Computed values

- pristine platinum (111) surface, one impact of a neutral 14.3 eV Xe atom, 45° off-normal incidence, aimed along a line 0.88 Å from one top-layer Pt atom and 1.29 Å from another, substrate temperature 0 K, at the instant of maximum force on the projectile: r2SCAN+rVV10 on r2SCAN geometries (remark: not checked against measurements; one trajectory, not a mean) potential energy with respect to the substrate at rest and the projectile at infinite separation 6.56 eV
- (2×1)-reconstructed silicon (100) surface with one chlorine atom bonded to each dimer atom, one impact of a neutral 25 eV Ar atom, incident along the normal, on a line that passes 1.91 Å from Si 1.2 Å below the top and 0.14 Å from Si 2.5 Å below the top, slab at 0 K, at the moment of the greatest force on the projectile: r²SCAN (remark: not checked against measurements; one trajectory, not a mean) potential energy with respect to the substrate at rest and the projectile at infinite separation 13.94 eV
- pristine tungsten (110) surface, one impact of a neutral 35 eV Ar atom, incident along the normal, on a line that passes 0.87 Å from W at the top and 0.84 Å from W 2.1 Å below the top, slab at 0 K, at the moment of the greatest force on the projectile: r2SCAN+rVV10 on r2SCAN geometries (remark: not checked against measurements; one trajectory, not a mean) potential energy with respect to the substrate at rest and the projectile at infinite separation 21.81 eV